First-principles data

## hexagonal Mg2Y2O5 [P6_3/mmc], keeping the Mg2Sc2O5 lattice
HSE results
calculated minimum vertical band gap: 4.883 eV

## rhombohedral Ge6Si3C [R3m], under biaxial strain of -1.2% in the (0001) plane
PET-MAD-S 1.6 (machine-learned potential) results
volume: 19.4 Å3/atom